First-principles data

Compound, Space group, Functional, 5d orbital population per Hf atom (occupied states), "Hafnium 5d band centre (filled states only, Fermi level at zero) [eV]", 5s orbital population per In atom (occupied states), "Indium 5s band centre (filled states only, Fermi level at zero) [eV]", 5p orbital population per In atom (occupied states), "Indium 5p band centre (filled states only, Fermi level at zero) [eV]"
Mg2HfIn3, Cmmm, DFT (r2SCAN), 3.4, -1.88, 1.2, -6.02, 2.6, -3.18